Calculated properties

Formula & Symmetry & System & Functional & Remark & Result \\
\hline
amorphous In-Ga-Zn oxide (In:Ga:Zn = 1:3:2) & - & In atom (neighbours O at 2.08, 2.09, 2.10, 2.13 and 2.22 Å; nearest metal Zn at 3.11 Å), defect-free, quenched sample 6 & DFT-r2SCAN & not checked against measurements; a learned potential made the glass & initial-state indium 1s core-electron binding energy minus its mean value in the film without defects 0.01 eV \\
amorphous InGaZnO$_{4}$ surface carrying 6.9 × 10¹⁴ OH/cm² & - & band of the bend of OH bonded to In and Zn (mixed with the Ga-O stretch of O bonded to Ga and Si; the lower in wavenumber of 2 such; one mode per cell) at the reacting site after the step O-H* + O-SiH2(NHtBu)* → (O)2SiH2* + tBuNH2 (earlier: SiH2(NHtBu)2 binds at O-H and loses NHtBu as tBuNH2), computational cell 1.2 nm² in area & r²SCAN+rVV10 & such values missed their lab check in r2SCAN+rVV10; one small patch, and a learned potential made the glass; the product may have lower forms; less sure, as it couples to atoms that were held & wave number (harmonic) 536 cm⁻¹ \\
surface-fluorinated bixbyite In$_{2}$O$_{3}$(111) (F coverage: 3.4 atoms/nm²) & - & reaction In(OH)2* + F* → In vacancy + InF(OH)2(g) at a top In atom (originally bonded to 3 O and 3 F), periodic surface cell, 1.78 nm² in area & ωB97M-V//r²SCAN+rVV10 & not checked against measurements & desorption energy of the volatile etch product 6.88 eV \\
2H-AlN & - & Y$_\text{Al}$-Zn$_\text{Al}$ associate, charge 0, spin 1/2, about Cs symmetry, nucleus: Al with 4 N at 1.85 to 1.89 Å, 1.87 Å from the atom with the most spin, mean of 2 alike & DFT-HSE06 & - & aluminum-27 nuclear quadrupole coupling eQV_zz/h -4.78 MHz; EFG asymmetry (V$_{xx}$ − V$_{yy}$)/V$_{zz}$ 0.67; local spin population from Voronoi analysis -0.003 electrons; net s-electron spin within the atom's projector augmented-wave sphere -0.003 electrons; local p-channel spin population (PAW-sphere projection) -0.005 electrons; atomic d spin population ρ$_{d}$ (PAW sphere) 0.003 electrons \\
cubic RhAl intermetallic & Pm$\bar{3}$m, No. 221 & sodium diffusing by the vacancy mechanism, occupying the Al lattice site, associated with a missing Al atom & DFT-r2SCAN & - & net Bader charge of the Na atom in the transition state 0.75 e; m_Na at the TS 0 μB; V$_{rel}$ (saddle point) 4.2 Å³; closest Na-Rh contact in the saddle-point configuration 2.63 Å; closest Na-Al contact in the saddle-point configuration 2.95 Å \\
hexagonal La$_{2}$O$_{3}$(0001) hydroxylated to 10.0 OH groups/nm² & - & N atom (in C8H24N4Ta; bonded to 2 C and Ta; accepting an H bond from O; one of 4 alike) of the adsorbed product of the step O-H* + Ta(NMe2)5 → O-Ta(NMe2)4* + HNMe2, surface coverage 0.83 nm⁻² & r²SCAN ΔSCF on r²SCAN+rVV10 geometries & not checked against measurements; one of several forms of this termination; the surface is metastable, as it has a lower form; the product may have lower forms; a little less sure, as it converged slowly & N 1s core-level shift vs. N bonded to 2 C and Ta in gas-phase Ta(NMe2)5, averaged over 5 such atoms -1.63 eV; final-state component of the N 1s XPS shift relative to N with 2 C and Ta neighbors in gaseous pentakis(dimethylamido)tantalum, a mean over 5 such atoms -0.82 eV \\
polar Pca2₁ phase of ZrO$_{2}$ with 6.25 cat.% La and 6.25 cat.% Ta & - & -2% biaxially strained (001) film, disorder represented by a single Zr$_{28}$La$_{2}$Ta$_{2}$O$_{64}$ SQS, concerted polarization flip, polar and spacer layers exchanging roles & DFT-PBEsol & not checked against measurements & transition-state energy for polarization switching, relative to the initial polar state 28.1 meV per formula unit; energy of the switched state relative to the initial state, with the dopant sites unchanged -3.3 meV per formula unit; P$_{s}$ = ΔP/2 along the c axis 57.8 μC/cm² \\
tetragonal iridium oxide IrO$_{2}$ & P4$_{2}$/mnm, No. 136 & C trapped at a vacancy of O, C coordinated by 3 Ir and 1 O & r²SCAN+rVV10 on rescaled r²SCAN geometries & not checked against measurements & binding energy of interstitial carbon to the vacancy excluding ZPE (positive for attraction) 4.56 eV; zero-point-corrected vacancy binding energy E$_{bind}$ of interstitial C (ZPE from r2SCAN, positive when binding is favorable) 4.57 eV \\
bare, unpassivated NiSi(010) (space group No. 62, Pnma setting, b shortest) & - & C atom (bonded to 3 H and C; one of 9 alike) of intact adsorbed Ta(NtBu)(NEt2)3, surface coverage 0.44 nm⁻² & RPBE ΔSCF on r²SCAN+rVV10 geometries & not checked against measurements; the thin slab distorts; the surface is metastable, as it has a lower form & core-level C 1s binding-energy shift (relative to C bonded to 3 H and C in gaseous Ta(NtBu)(NEt2)3, a mean over 9 such atoms, after adding the adsorbate-free surface's work function) 0.30 eV \\
non-crystalline Ga-Zn oxide of metal composition Ga:Zn = 1:5 & - & O atom (of a hydroxyl; neighbours Zn at 2.01 Å (which has 4 O), Zn at 2.09 Å (4 O), Zn at 2.18 Å (4 O); H at 0.969 Å; 0.97 Å from the defect) at interstitial H (charge +1; as a hydroxyl; nearest metals Zn at 2.6 Å, Zn at 2.7 Å, Zn at 2.8 Å, Zn at 3.0 Å and Zn at 3.0 Å) & LAK with a full core hole on r²SCAN geometries & such values missed their lab check; a learned potential made the glass; includes a lasting rearrangement of the glass & O K-edge XAS onset shift vs. the same atom in the defect-free structure 1.80 eV; ΔE$_{centroid}$ (O K-edge XAS, relative to the same atom without the defect) 0.71 eV \\
metal–insulator–metal stack of o-Hf$_{0.5}$Zr$_{0.5}$O$_{2}$ with W(001) as both electrodes & - & N on O's site (1.8 Å into the orthorhombic Hf0.5Zr0.5O2 from the electrode's outer plane that the polarization points away from; nearest its centre are N at 0.0 Å, W at 1.9 Å and Zr at 2.1 Å) in a stack & PBEsol on r²SCAN geometries & atoms' shifts narrowly missed their lab check; one small model of the interface & defect-induced O 1s BE shift without final-state effects (mean of 3 atoms 3.1 Å from the defect center) 0.01 eV; defect-induced initial-state O 1s core-level shift for one atom 3.4 Å from the defect center 0.03 eV; defect-induced initial-state W 4f core-level shift for one atom 3.6 Å from the defect center 0.04 eV; defect-induced W 4f BE shift without final-state effects (mean of 2 atoms 3.7 Å from the defect center) 0.03 eV; defect-induced initial-state Zr 3d core-level shift for one atom 3.8 Å from the defect center 0.02 eV; defect-induced initial-state W 4f core-level shift for one atom 3.8 Å from the defect center 0.05 eV \\
one Ta atom on unsupported 1H-MoS$_{2}$ monolayer at 6% biaxial tensile strain with a closest pair of S vacancies split between the two faces & - & at the saddle point for penetration through the sheet & r²SCAN+rVV10 & - & E$_{def}$(sheet) 1.42 eV \\
the reaction Si3H8* → SiH3SiHSiH3* + H* on Si-terminated TaSi2(10-12) precovered with 7.9 Br per nm² & - & 1.53 nm² cell & harmonic transition-state theory on r²SCAN+rVV10//rev-vdW-DF2 & the same calculation in rev-vdW-DF2 missed its lab check on clean surfaces' barriers; the surface itself rearranges; an adsorbed state may be short-lived; it may split as it lands; the layer has a lower arrangement that the search missed; the layer rearranges into a higher form than its reference, and a lower one may exist; may include a further rebuilding of the surface; only an estimate, as no saddle converged & base-10 logarithm of the forward reaction rate constant in s⁻¹ at 200 °C -7.0; base-10 logarithm of the forward reaction rate constant in s⁻¹ at 300 °C -3.8; base-10 logarithm of the forward reaction rate constant in s⁻¹ at 400 °C -1.5 \\
surface reaction SiH$_{2}$Cl$_{2}$* → SiH$_{2}$Cl* + Cl* on the silicon-terminated (111) face of C54-phase TiSi$_{2}$ at an initial CH$_{3}$ coverage of 10.3 per nm² & - & slab area 1.36 × 10⁻¹⁴ cm² per cell & r²SCAN+rVV10//rev-vdW-DF2 & the same calculation in rev-vdW-DF2 missed its lab check on clean surfaces' barriers; the surface itself rearranges; the layer rearranges into a higher form than its reference, and a lower one may exist; an adsorbed state may be short-lived; the layer has a lower arrangement that the search missed; the layer rearranges into a lower form than its reference; may include a further rebuilding of the surface; the barrier may be too low, as DFT didn't follow the whole path & reverse activation energy relative to the separately adsorbed products 1.50 eV \\
H atom transfer from adsorbed CH$_{3}$C(CH$_{2}$)N to the Al-terminated NiAl(100) surface, leaving CH$_{2}$C(CH$_{2}$)N* & - & - & optB88-vdW//rev-vdW-DF2 & the same calculation in rev-vdW-DF2 missed its lab check & activation energy from the adsorbed reactant 0.84 eV \\
amorphous In-Ga oxide (In:Ga = 1:1) & - & O atom (bonded to 2 In and 1 Ga; 2.97 Å from the defect) (the lower in coupling of 2 such) at an O vacancy (charge +2; the missing O was bonded to 1 In and 2 Ga; nearest metals Ga at 1.7 Å, Ga at 1.8 Å, In at 2.1 Å, Ga at 2.9 Å and Ga at 3.2 Å) & HSE06 on r²SCAN geometries & such values missed their lab check; a learned potential made the glass; includes a lasting rearrangement of the glass & electric quadrupole coupling constant C_Q of the O-17 nucleus 5.69 MHz \\
vapor-phase ligand metathesis of GaH$_{2}$(CH$_{3}$) with BH$_{3}$ giving GaH$_{3}$ and BH$_{2}$CH$_{3}$ & - & - & CCSD(T)//ωB97X-D3(BJ) & not checked against measurements & enthalpy of reaction at 298 K -16.3 kJ mol⁻¹ \\
amorphous In-Zn oxide (In:Zn = 1:5) & - & O atom (bonded to 4 Zn; 2.39 Å from the defect) at interstitial H (charge -1; as H on metal; nearest metals Zn at 1.7 Å, Zn at 1.8 Å, Zn at 2.2 Å, Zn at 2.7 Å and Zn at 2.7 Å) & HSE06 on r²SCAN geometries & such values missed their lab check; a learned potential made the glass; usually not the lowest form at this charge & electric quadrupole coupling constant C_Q of the O-17 nucleus -1.54 MHz \\
saddle-point configuration for an inward H hop at the Cu(100) surface & - & most weakly bound H adatom at a coverage of 10.2 atoms/nm² (6 per cell), the rest remaining adsorbed, between its most stable surface site and its most stable subsurface site within 2.15 Å of the surface & rev-vdW-DF2 & the saddle leads to a state with another adatom moved & vertical offset of H above the highest atoms of the clean substrate -0.25 Å; distance from the hydrogen atom to its nearest copper neighbor 1.72 Å; distance from H to its nearest H neighbor in the adlayer 2.87 Å; q$_{Bader}$(H) -0.27 e \\
amorphous In-Ga-Zn-O (In:Ga:Zn = 5:1:3) & - & O atom (neighbours Ga at 1.89 Å (which has 4 O), Zn at 1.92 Å (4 O), Zn at 2.04 Å (4 O); 3.27 Å from the defect) at interstitial H (charge -1; as H on metal; nearest metals In at 1.8 Å, In at 1.9 Å, Zn at 2.7 Å, Zn at 3.4 Å and In at 3.4 Å) & HSE06 on r²SCAN geometries & such values missed their lab check; a learned potential made the glass; usually not the lowest form at this charge; includes a lasting rearrangement of the glass & electric quadrupole coupling constant C_Q of the O-17 nucleus 4.26 MHz; electric-field-gradient (EFG) asymmetry η 0.48 \\
hydroxylated monoclinic HfO$_{2}$($\bar{1}$11) with 2.3 terminal OH, 2.3 bridging OH and 2.3 H$_{2}$O per nm² & - & reaction O-H* + AlMe3 → O-AlMe2* + CH4 (first ligand exchange), slab model with a 1.31 nm² lateral cell & r²SCAN+rVV10 & - & ZPE(TS) − ZPE(separated reactants) -0.03 eV; zero-point vibrational contribution to the energy of reaction, from isolated reactants to isolated products 0.03 eV \\
Al-doped m-Hf$_{0.75}$Zr$_{0.25}$O$_{2}$ (P21/c), 6.25 cat% Al, with 1.56% compensating O vacancies & - & fully relaxed Hf$_{23}$Zr$_{7}$Al$_{2}$O$_{63}$ supercell, one special quasi-random structure & DFT-HSE06 & - & mean static dielectric constant at fixed strain 17.2; ε$_{min}$^S (static, smallest principal value) 14.8; intermediate principal static κ at fixed strain 17.6; maximum principal value of the clamped static dielectric tensor (constant strain) 19.2 \\
Co(0001) (clean surface) & - & surface Co atom (bonded to 9 Co, and to C and Co of the adsorbate; level with the adsorbate-free surface's top heavy atom; one of 3 alike) beside the adsorbed product of the step CCTBA → CO* + C11H10Co2O5* (CCTBA dissociates at its Co-C bond), surface coverage 1.19 nm⁻² & RPBE ΔSCF on r²SCAN+rVV10 geometries & its lab check passed, but had no case like this; the product may have lower forms; about the mean of a spin-split line & binding energy offset of the cobalt 2p3/2 photoemission peak from the substrate's own peak -0.01 eV \\
BN & F-43m & B on N's site, charge +3, spin 1/2, about C1 symmetry, nucleus: B with 2 N at 1.58 to 1.70 Å and 3 B at 1.67 to 1.87 Å, part of the defect and with the most spin & DFT-HSE06 & this charge is never the stable one; in a test radical the isotropic part was over 25% off the all-electron value & principal ¹¹B hyperfine coupling constant of smallest magnitude -2.07 MHz; principal ¹¹B hyperfine coupling constant with the second-largest absolute value -5.96 MHz; largest-magnitude principal value of A(¹¹B) 95.8 MHz; core contribution to A$_{iso}$(¹¹B) -45.4 MHz \\